Computed values

We ran HSE06 on the (0001) CoAl₃ surface (P6₃/mmc, No. 194) (3.7 Å film) and found that its workfunction is 4.2 eV.